DFT (r2SCAN) run on AuPd₂W (space group P4/mmm, #123) finished: interband ε2 (0.5 eV) = 65, interband ε2 (0.75 eV) = 46, interband ε2 (1 eV) = 35, interband ε2 (1.25 eV) = 28, interband ε2 (1.5 eV) = 26, interband ε2 (2 eV) = 19